CdSn4Se5 [I4/m]
functional: rMS-RPBEl
remark: doubtful: the cells may differ in a second way, such as a distortion that only some of them made, so their differences needn't come from the stated change
average volume per atom: 26.8 Å3/atom

MnFe$_3$PtNi [Pm, No. 6]
functional: MACE-MPA-0 (machine-learned potential)
average volume per atom: 12.6 Å3/atom